DFT results

According to r²SCAN+D3(BJ)-ATM, Na2ZrF6 in P-62m has a static dielectric constant of 9.2.
At the HSE06 hybrid DFT level, Au3InSnBi in R3 shows a computed band gap of 0.00 eV.